The band of the bend of OH bonded to Si (mixed with the Si-O stretch of OH bonded to Si; motion of the slab's own bonds; one mode per cell) at the reacting site before the step O-H* + SiH3(NiPr2) → O-SiH3* + HNiPr2 on OH-terminated α-cristobalite SiO2(101) with 4.9 single Si-OH groups per nm² (1.6 nm² cell) was studied in DFT-PBEsol (remark: such values missed their lab check in r2SCAN+rVV10), where its harmonic wavenumber equals 991 cm-1.